Computed values

Compound  Space group  System  Functional  Result
orthorhombic Mg4YSc3Ir2  Amm2  -  r2SCAN+SOC  density of states within about 0.2 eV of the Fermi level 0.440 states/eV per atom
cubic K2TiTaO6  Fm-3m  -  HSE06  density of states within about 0.2 eV of the Fermi level 0.397 states/eV per atom; shear modulus (Hill average) 112.7 GPa; Young's modulus (Hill average) 281.0 GPa; elastic constant C11 380.0 GPa; elastic constant C12 86.90 GPa; elastic constant C44 94.52 GPa
tetragonal TaNbAgNi  P4mm  -  PBEsol  density of states within about 0.2 eV of the Fermi level 0.839 states/eV per atom; mean Fermi velocity 2.583 10⁵ m/s; elastic constant C11 192.4 GPa; elastic constant C12 218.0 GPa; elastic constant C13 171.9 GPa; elastic constant C33 194.2 GPa
tetragonal Nb2Ni  I4/mcm  +1.6% biaxial strain in the (100) plane  r²SCAN  density of states within about 0.2 eV of the Fermi level 1.100 states/eV per atom; energy relative to the unstrained cell 6.643 meV/atom; mean in-plane stress, positive in tension 4.228 GPa
tetragonal Ti2HfNi  P4/mmm  -  mBEEF  density of states within about 0.2 eV of the Fermi level 0.953 states/eV per atom; mean Fermi velocity 2.670 10⁵ m/s
tetragonal CaPtCN  P4/nmm  on the lattice of CaNiCN  vdW-DF3-opt2  density of states within about 0.2 eV of the Fermi level 0.178 states/eV per atom
orthorhombic TiRu2AgAl2  Cmmm  on the lattice of TiRu2RhAl2  r2SCAN+SOC  density of states within about 0.2 eV of the Fermi level 0.526 states/eV per atom
rhombohedral HfZrWC2  R3m  -  LDA  density of states within about 0.2 eV of the Fermi level 0.348 states/eV per atom